DFT results

DFT-r2SCAN predicts that Ba2Cd(CN)6 [C2] has a density of 2.83 g/cm³, an energy above competing phases of 326 meV/atom and a cohesive energy of 5.49 eV/atom.

r2SCAN+rVV10 gives strontium thiogallate [Cccm] a density of 3.61 g/cm³, an energy above competing phases of 14 meV/atom and a cohesive energy of 4.27 eV/atom.

DFT-r2SCAN gives Sc6UO12 [R-3] a density of 5.14 g/cm³, an energy above competing phases of 6 meV/atom and a cohesive energy of 7.09 eV/atom.

DFT-PBE gives YOS [I4/mmm] a density of 4.21 g/cm³, an energy above competing phases of 91 meV/atom and a cohesive energy of 6.03 eV/atom.

DFT-r2SCAN gives YPt2Al [Fm-3m] a density of 11.74 g/cm³, an energy above competing phases of 241 meV/atom, a cohesive energy of 5.81 eV/atom and a states at Fermi level of 0.43 per eV per atom.

r2SCAN+rVV10 predicts that NaZrO(PO4) [C2/c] has a density of 3.71 g/cm³ and a cohesive energy of 6.09 eV/atom.

DFT-r2SCAN gives ULi4Rb2O6 [P1] (without spin polarization) a density of 4.71 g/cm³ and a cohesive energy of 4.70 eV/atom.

DFT-PBE gives Be3Ru [P63/mmc] a density of 5.69 g/cm³, an energy above competing phases of 12 meV/atom, a cohesive energy of 4.80 eV/atom and a states at Fermi level of 0.29 per eV per atom.

DFT-PBE gives cubic double perovskite barium magnesium tungstate a density of 7.04 g/cm³, an energy above competing phases of -43 meV/atom and a cohesive energy of 5.98 eV/atom.

DFT-r2SCAN gives cobalt [P63/mmc] a density of 9.06 g/cm³, an energy above competing phases of 15 meV/atom, a cohesive energy of 4.72 eV/atom and a states at Fermi level of 0.70 per eV per atom. In the lab, Co (hcp, P63/mmc) shows a density of 8.71 g/cm³ (298 K) and a cohesive energy of 4.39 eV per atom.

DFT-PBE predicts that AcPuSn [I4/mmm] has a density of 9.62 g/cm³, an energy above competing phases of 29 meV/atom, a cohesive energy of 3.87 eV/atom and a states at Fermi level of 1.90 per eV per atom.

r2SCAN+rVV10 gives AgYBaS3 [C2/m] a density of 4.88 g/cm³, an energy above competing phases of 17 meV/atom and a cohesive energy of 5.07 eV/atom.

r2SCAN+rVV10 predicts that Sc2GeF8 [Cmm2] has a density of 2.97 g/cm³ and a cohesive energy of 5.46 eV/atom.

r2SCAN+rVV10 predicts that Ni3VP [P4/nmm] has a density of 7.77 g/cm³, an energy above competing phases of 67 meV/atom, a cohesive energy of 5.09 eV/atom and a states at Fermi level of 0.79 per eV per atom.

DFT-r2SCAN gives NaKS [Pnma] a density of 2.09 g/cm³, an energy above competing phases of -27 meV/atom and a cohesive energy of 2.92 eV/atom.

r2SCAN+U gives Mn7Ni5F24 [P312] a density of 4.36 g/cm³.

DFT-PBE predicts that rock-salt holmium monoselenide has a density of 8.63 g/cm³, an energy above competing phases of -114 meV/atom and a states at Fermi level of 0.50 per eV per atom.

DFT-PBE predicts that SmRh5 [P6/mmm] has a density of 10.68 g/cm³, an energy above competing phases of 62 meV/atom and a states at Fermi level of 1.33 per eV per atom.

DFT-r2SCAN predicts that MnCoS2 [R3m] has a density of 3.79 g/cm³, an energy above competing phases of 21 meV/atom and a cohesive energy of 4.26 eV/atom.

DFT-r2SCAN predicts that MgY2S4 [Cmc21] has a density of 3.62 g/cm³, an energy above competing phases of 20 meV/atom and a cohesive energy of 5.29 eV/atom. Experiment gives it a density of 3.63 g/cm³ (MnY2S4 type, X-ray).

r2SCAN+rVV10 gives CsMgScSe3 [Cmcm] a density of 4.22 g/cm³, an energy above competing phases of 28 meV/atom and a cohesive energy of 4.21 eV/atom.

r2SCAN+rVV10 gives Sc3Pt2Rb3S10 [C2/m] a density of 4.10 g/cm³, an energy above competing phases of 29 meV/atom and a cohesive energy of 4.70 eV/atom.

r2SCAN+rVV10 predicts that KVWBr6 [P312] has a density of 4.48 g/cm³ and a cohesive energy of 3.61 eV/atom.

DFT-PBE predicts that IrCd2Na3O6 [C2/m] has a density of 6.24 g/cm³, an energy above competing phases of -69 meV/atom, a cohesive energy of 3.76 eV/atom and a states at Fermi level of 0.13 per eV per atom.